DFT results

With r2SCAN+U, we obtain for Mo₂GdSrO₆ [P2₁, #4] a net spin moment of 0.00 μB/atom.